Simulation summary

## vanadium aluminum carbide MAX phase, ε_biax = -1% in the (0001) plane
DFT (r2SCAN) results
atomic volume: 11.7 Å^3/atom

## YInN2 [P4/mmm]
PET-OMat-S (machine-learned potential) results
atomic volume: 14.0 Å^3/atom